Calculated properties

## In4P2SbAs (P-4m2), 2 + 2 superlattice
PBE results
enthalpy of formation: -0.17 eV atom⁻¹

## orthorhombic ordered LiCl0.5Br0.5 (Pmc21, orthorhombic)
PET-OMat-S (machine-learned potential) results
enthalpy of formation: -1.83 eV atom⁻¹

## Bi2SeTe2, ultrathin sheet
r²SCAN results
remark: doubtful: it includes the strain energy of another functional's geometry
enthalpy of formation: -0.33 eV atom⁻¹

## trigonal AsIn6N2P2Sb (P3m1, trigonal), m/n superlattice, m = 2, n = 2
PBEsol results
enthalpy of formation: 0.11 eV atom⁻¹

## orthorhombic CN3Ti4 (Cmmm, orthorhombic)
LDA results
remark: doubtful: it includes the strain energy of another functional's geometry
enthalpy of formation: -1.86 eV atom⁻¹

## half-Heusler CuMgSb
PBEsol results
enthalpy of formation: -0.29 eV atom⁻¹

## orthorhombic AgAuPdSn (Pmn21, orthorhombic)
MACE-MPA-0 (machine-learned potential) results
enthalpy of formation: -0.21 eV atom⁻¹

## monoclinic ordered Cd0.75Zn0.25S0.5Se0.5 (Pm, monoclinic)
WC results
enthalpy of formation: -0.61 eV atom⁻¹

## monoclinic CdPb3Se4 (C2/m, monoclinic)
r²SCAN results
enthalpy of formation: -0.66 eV atom⁻¹

## trigonal HfOSZr (P3m1, trigonal), m/n superlattice, m = 1, n = 1
PBEsol results
enthalpy of formation: -1.99 eV atom⁻¹

## hexagonal ordered W0.5Mo0.5S2 (P-6m2, hexagonal)
LDA results
enthalpy of formation: -1.08 eV atom⁻¹

## tetragonal ordered Li3OBr0.5Cl0.5 (P4/mmm, tetragonal), m/n superlattice, m = 2, n = 2
r²SCAN results
enthalpy of formation: -1.98 eV atom⁻¹

## tetragonal Ru2SnZn (P4/mmm, tetragonal)
MS2 results
remark: doubtful: it includes the strain energy of another functional's geometry
enthalpy of formation: -0.06 eV atom⁻¹

## orthorhombic B2FeNi (Amm2, orthorhombic)
PW91 results
remark: doubtful: it includes the strain energy of another functional's geometry
enthalpy of formation: -0.29 eV atom⁻¹

## orthorhombic S2Se2SnZr (Cmmm, orthorhombic), m/n superlattice, m = 3, n = 3
PBEsol results
enthalpy of formation: -0.78 eV atom⁻¹

## tetragonal Al4CuNbRuTi (P-4m2, tetragonal), m/n superlattice, m = 2, n = 2
PET-OMAD-S (machine-learned potential) results
enthalpy of formation: -0.31 eV atom⁻¹